Computed values

Within r²SCAN molecular dynamics, a primary O recoil in InGaZnO4 (IGZO) (layered Ga/Zn-ordered phase, b < a < c, coordinated to 1 Ga + 3 In, 182 atoms, T = 0 K, direction about 3° from [100] at 62° to the closest bond, passing 0.9 Å from the In atom 3.9 Å along the path, one run at 14.3 eV recoil) (remark: may be off, as a trajectory didn't conserve energy well) is found to have a closest approach between any two indium atoms in the cell of 3.09 Å, a minimum In–O distance reached in the cell of 1.84 Å, a minimum In–Zn distance reached in the cell of 3.23 Å, a closest approach between any two oxygen atoms in the cell of 1.32 Å, a minimum O–Zn distance reached in the cell of 1.82 Å and a closest approach between any two zinc atoms in the cell of 2.98 Å.